{"compound": "trigonal Eu2PbS3", "space_group": "P-3m1", "method": "r²SCAN+rVV10", "interband ε2 (3 eV)": 1.2, "interband ε2 (5 eV)": 16}